Simulation summary

At the DFT (r2SCAN) level, Cr₄Mo₃W [Pmmm, No. 47] shows a net magnetization of 0.10 μB/atom. At the DFT (r2SCAN) level, HfSc₂Zn₆ [P6/mmm, No. 191] shows a net magnetization of 0.09 μB/atom. At the DFT (r2SCAN) level, MnPa₂S₄Se [C2/m, No. 12] shows a net magnetization of 0.00 μB/atom. At the r²SCAN+rVV10 level, Cl₈Rb [C2/m, No. 12] shows a net magnetization of 0.00 μB/atom.